cubic K$_2$TaSnO$_6$ (Fm$\bar{3}$m), Sb$_\text{Sn}$ defect, 1 of 4 replaced
functional: r2SCAN+D3(BJ)+SOC
remark: doubtful: it includes the strain energy of another functional's geometry
ΔE$_{sub}$: -1.21 eV

tetragonal Al$_8$Si (I4/mmm), Cd$_\text{Al}$ defect (next to 10 Al and 2 Si), 1 of 64 replaced
functional: LDA
remark: doubtful: it includes the strain energy of another functional's geometry
ΔE$_{sub}$: 0.66 eV

Ba3Sn5 (Cmcm), Ca substituting for Ba (10-fold site), 1 in 12
functional: optPBE-vdW
remark: doubtful: it includes the strain energy of another functional's geometry
ΔE$_{sub}$: 0.67 eV

L10 VIr (P4/mmm), Mo substituting for Ir, 1 in 16
functional: HSE06
ΔE$_{sub}$: 0.74 eV